First-principles data

DFT-r2SCAN gives Rh7Ir2Au (P4/mmm) an atomic volume of 14 Å^3/atom.

DFT-PBEsol gives 0.68 µm of AlInP2, doped to 1e15 cm⁻³ an energy relative to the constituent binaries of 10.8 meV atom⁻¹.

r2SCAN hyperfine tensors predicts that the NV⁻ center in 3C-SiC with 0.53% ¹³C and 3.8% ²⁹Si under (+2, +2, +2)% strain has a nuclear memory count per defect centre of 0.643.

DFT-r2SCAN predicts that trigonal Ag$_{3}$Cd$_{2}$(0001) (P$\bar{3}$m1) has a vacuum work function of 4.2 eV.

r2SCAN+rVV10 predicts that the (001) surface of TiCl2F2 (I4/mmm) has an ionization energy (IE) calculated with a semilocal XC functional of 8.41 eV and a semi-local DFT electron affinity (EA) of 6.89 eV.

GW (G0W0@r2SCAN) gives RbLuO2 (R-3m) a calculated band-gap energy of 5.8 eV.

Experiment gives BaBiO3 (orthorhombic) a density of 7.88 g/cm³. DFT-r2SCAN gives cubic BaBiO3 (Fm-3m) a ρ of 7.83 g/cm³, a ΔE vs. competing phases of 22 meV atom⁻¹ and a crystal binding energy relative to isolated atoms of 4.52 eV/atom.

r2SCAN+rVV10 predicts that rhombohedral AlAsO$_{3}$ (R$\bar{3}$) has an atomic volume of 12 Å^3/atom.

r2SCAN+U gives orthorhombic LiFeSnO$_{4}$ (Imma) an atomic volume of 12 Å^3/atom.

HSE06 defect energies with PBEsol corrections in mass action gives 4H-SiC, doped with 10^18 cm⁻³ Al, grown at 1800 °C with anion share 0.8 a log₁₀ of the free-hole density n$_{h}$ in cm⁻³ of 17.05, a log10 of the compensating charge concentration in cm⁻³ of 12.74, a log10 of the solubility limit in cm⁻³ of 19.77 and a thermodynamic supersaturation of -1.32 eV.

DD-r2SCANH with spin-orbit coupling gives trigonal Zr(HPO$_{3}$)$_{2}$ (P$\bar{3}$m1) an excess of the smallest direct bandgap over the fundamental bandgap at the DD-r2SCANH level of 0.00 eV.

DFT-PBE predicts that the (112) surface of NbRh3 (I4/mmm) has a surface energy γ of 2.0 J/m².

the study of a defect (r2SCAN+rVV10, against HSE06's band edges) gives a H interstitial ($\mathrm{H_{i}}$) in monoclinic Cs$_{2}$NaSbI$_{6}$ (P2$_{1}$/c) a ΔE$_{f}$ of the defect at midgap under optimal growth conditions for its formation of 1.92 eV and a defect formation energy of interstitial hydrogen in the +1 charge state for E$_{F}$ at the top of the valence band of 0.57 eV.

r2SCAN+rVV10 predicts that tetragonal Sr$_{3}$Al$_{2}$O$_{5}$Cl$_{2}$ (I4/mmm) has a heat of formation of -3.2 eV/atom.

DFT-r2SCAN gives orthorhombic BiZr$_{2}$F$_{11}$ (Ibam) a ρ of 4.70 g/cm³, a ΔE vs. competing phases of 14 meV atom⁻¹ and a crystal binding energy relative to isolated atoms of 5.26 eV/atom.

DFT-r2SCAN predicts that trigonal Pb$_{3}$ZnGe$_{3}$Si$_{2}$O$_{14}$ (P321) has an atomic volume of 13 Å^3/atom.

DFT-r2SCAN gives TiSnO3 (I4/m) a net magnetization of 0.0 μB per atom.

DFT-r2SCAN predicts that the (001) surface of BaRu2GeAs (I4mm) has a surface energy γ of 0.8 J/m².

r2SCAN+rVV10 predicts that the (001) surface of Zn2GeS4 (I-4) has a surface energy γ of 0.8 J/m².

DFT-HSE06 predicts that a fourfold-coordinated vacancy adjacent to two Al dopants in HfO$_{2}$ at Δμ(O) = −4 eV has a thermal trap depth of the first electron of 0.801 eV.

DFT-r2SCAN gives hexagonal TiMo$_{2}$CN$_{2}$ (P6$_{3}$/mmc) a net magnetization of 0.0 μB per atom.

DFT-PBE predicts that F–Si–O–Si–H dimers has a strain plus steric repulsion energy of 0.02 eV per dimer.

r2SCAN solubilities by mass action, with pair-diffusion equations predicts that annealed Ge (top layer: 31 nm, Ga 3.2×10²⁰/cm³, substrate: P 1×10¹⁷/cm³, anneal: 800 °C, 2.8 s) has a N$_{active}$ at the surface of 31.9 10¹⁹ cm⁻³.

DFT-r2SCAN gives triclinic LiMo$_{6}$S$_{8}$(010) (P1) a surface energy γ of 0.5 J/m².